Relaxed structures from a DFT study of the reaction Si2H6(g) → SiH3* + SiH3* (dissociative adsorption; SiH3 goes to the C atom and SiH3 to the Si atom) at an atom of a step's edge and the lower terrace's nearest (bare Si and bare C) on otherwise H-covered 4H-SiC(000-1) with bilayer steps

They can include metastable forms and reference structures, such as a clean host or a free molecule. Learned potentials proposed many of the starting structures, and made any amorphous part.

A slab (C80H76Si82), relaxed in r2SCAN+rVV10 with the first 96 atoms held:
238
Lattice="12.2996 0 0 0 21.3035 0 0 0 25" pbc="T T F"
H 0 0 6
H 3.075 0 6
H 6.15 0 6
H 9.225 0 6
H 1.537 2.663 6
H 4.612 2.663 6
H 7.687 2.663 6
H 10.762 2.663 6
H 0 5.326 6
H 3.075 5.326 6
H 6.15 5.326 6
H 9.225 5.326 6
H 1.537 7.989 6
H 4.612 7.989 6
H 7.687 7.989 6
H 10.762 7.989 6
H 0 10.652 6
H 3.075 10.652 6
H 6.15 10.652 6
H 9.225 10.652 6
H 1.537 13.315 6
H 4.612 13.315 6
H 7.687 13.315 6
H 10.762 13.315 6
H 0 15.978 6
H 3.075 15.978 6
H 6.15 15.978 6
H 9.225 15.978 6
H 1.537 18.641 6
H 4.612 18.641 6
H 7.687 18.641 6
H 10.762 18.641 6
Si 0 0 7.49
Si 3.075 0 7.49
Si 6.15 0 7.49
Si 9.225 0 7.49
Si 1.537 2.663 7.49
Si 4.612 2.663 7.49
Si 7.687 2.663 7.49
Si 10.762 2.663 7.49
Si 0 5.326 7.49
Si 3.075 5.326 7.49
Si 6.15 5.326 7.49
Si 9.225 5.326 7.49
Si 1.537 7.989 7.49
Si 4.612 7.989 7.49
Si 7.687 7.989 7.49
Si 10.762 7.989 7.49
Si 0 10.652 7.49
Si 3.075 10.652 7.49
Si 6.15 10.652 7.49
Si 9.225 10.652 7.49
Si 1.537 13.315 7.49
Si 4.612 13.315 7.49
Si 7.687 13.315 7.49
Si 10.762 13.315 7.49
Si 0 15.978 7.49
Si 3.075 15.978 7.49
Si 6.15 15.978 7.49
Si 9.225 15.978 7.49
Si 1.537 18.641 7.49
Si 4.612 18.641 7.49
Si 7.687 18.641 7.49
Si 10.762 18.641 7.49
C 0 1.775 8.117
C 3.075 1.775 8.117
C 6.15 1.775 8.117
C 9.225 1.775 8.117
C 1.537 4.438 8.117
C 4.612 4.438 8.117
C 7.687 4.438 8.117
C 10.762 4.438 8.117
C 0 7.101 8.117
C 3.075 7.101 8.117
C 6.15 7.101 8.117
C 9.225 7.101 8.117
C 1.537 9.764 8.117
C 4.612 9.764 8.117
C 7.687 9.764 8.117
C 10.762 9.764 8.117
C 0 12.427 8.117
C 3.075 12.427 8.117
C 6.15 12.427 8.117
C 9.225 12.427 8.117
C 1.537 15.09 8.117
C 4.612 15.09 8.117
C 7.687 15.09 8.117
C 10.762 15.09 8.117
C 0 17.753 8.117
C 3.075 17.753 8.117
C 6.15 17.753 8.117
C 9.225 17.753 8.117
C 1.537 20.416 8.117
C 4.612 20.416 8.117
C 7.687 20.416 8.117
C 10.762 20.416 8.117
Si 0 1.78 10.002
Si 3.075 1.781 10.002
Si 6.15 1.78 10.002
Si 9.224 1.78 10.002
Si 1.539 4.442 9.998
Si 4.614 4.445 10.02
Si 7.687 4.444 9.999
Si 10.763 4.441 9.998
Si 0 7.102 10
Si 3.073 7.107 10.016
Si 6.155 7.11 10.014
Si 9.226 7.102 9.998
Si 1.535 9.761 9.999
Si 4.604 9.765 9.991
Si 7.694 9.767 9.991
Si 10.762 9.759 9.999
Si 3.072 12.422 9.999
Si 6.148 12.42 9.998
Si 9.225 12.421 9.999
Si 12.298 12.421 9.999
Si 1.536 15.088 10.008
Si 4.611 15.087 10.008
Si 7.686 15.087 10.008
Si 10.761 15.088 10.008
Si -0.001 17.746 10.015
Si 3.074 17.746 10.015
Si 6.149 17.746 10.015
Si 9.224 17.746 10.015
Si 1.538 20.423 9.986
Si 4.612 20.423 9.986
Si 7.687 20.422 9.986
Si 10.762 20.422 9.986
C 4.618 6.231 10.485
C 1.538 0.889 10.59
C 4.612 0.89 10.591
C 7.687 0.889 10.591
C 10.762 0.889 10.591
C 0.001 3.555 10.591
C 3.072 3.555 10.594
C 6.155 3.554 10.595
C 9.225 3.556 10.591
C 1.535 6.216 10.587
C 7.691 6.22 10.586
C 10.763 6.216 10.582
C 3.071 8.88 10.633
C 6.152 8.894 10.601
C 9.224 8.873 10.63
C 12.298 8.873 10.632
C 1.535 11.532 10.631
C 4.609 11.532 10.631
C 7.688 11.532 10.632
C 10.761 11.531 10.631
C 3.073 14.193 10.629
C 6.149 14.191 10.629
C 9.224 14.192 10.629
C 12.298 14.193 10.629
C 0 19.536 10.568
C 3.075 19.536 10.568
C 6.15 19.536 10.568
C 9.224 19.536 10.568
C 1.537 16.865 10.664
C 4.612 16.864 10.664
C 7.686 16.864 10.664
C 10.761 16.864 10.665
H 1.539 0.884 11.692
H 4.612 0.887 11.692
H 7.687 0.884 11.692
H 10.762 0.884 11.692
H 0.002 3.56 11.692
H 3.059 3.553 11.694
H 6.166 3.552 11.696
H 9.225 3.56 11.693
H 1.531 6.194 11.687
H 7.689 6.206 11.687
H 10.763 6.199 11.681
H 0 19.583 11.662
H 3.075 19.584 11.662
H 6.15 19.583 11.662
H 9.225 19.583 11.662
Si 3.064 8.851 12.511
Si 6.127 8.879 12.461
Si 9.226 8.851 12.509
Si 12.295 8.862 12.513
Si 1.533 11.509 12.521
Si 4.607 11.509 12.518
Si 7.68 11.5 12.519
Si 10.759 11.508 12.52
Si 3.072 14.167 12.517
Si 6.147 14.164 12.517
Si 9.22 14.163 12.517
Si 12.297 14.167 12.517
Si 1.536 16.837 12.565
Si 4.611 16.836 12.565
Si 7.685 16.835 12.565
Si 10.759 16.835 12.565
H 3.067 7.447 13.021
H 9.24 7.448 13.03
H 12.295 7.46 13.036
C 1.532 9.729 13.122
C 4.601 9.717 13.124
C 7.675 9.698 13.121
C 10.756 9.728 13.121
C 3.071 12.39 13.119
C 6.146 12.383 13.119
C 9.218 12.383 13.119
C 12.295 12.391 13.118
C 1.535 15.043 13.115
C 4.611 15.041 13.115
C 7.684 15.04 13.116
C 10.758 15.04 13.116
C 3.073 17.592 13.315
C 6.148 17.592 13.315
C 9.222 17.591 13.315
C 12.297 17.592 13.315
H 3.075 18.683 13.303
H 6.148 18.682 13.303
H 9.221 18.682 13.302
H 12.295 18.682 13.302
H 4.605 3.513 13.47
H 1.532 9.731 14.221
H 4.622 9.72 14.222
H 7.66 9.701 14.219
H 10.757 9.73 14.22
H 3.072 12.399 14.219
H 6.145 12.396 14.219
H 9.22 12.393 14.22
H 12.296 12.4 14.218
H 1.535 15.032 14.216
H 4.611 15.031 14.216
H 7.684 15.03 14.217
H 10.759 15.03 14.217
H 6.242 6.763 14.31
H 3.026 5.082 14.406
H 3.073 17.292 14.371
H 6.148 17.291 14.371
H 9.222 17.291 14.371
H 12.298 17.291 14.371
Si 4.255 4.295 14.682
Si 6.04 5.669 15.304
H 7.287 4.862 15.39
H 3.964 3.33 15.776
H 5.784 6.267 16.641
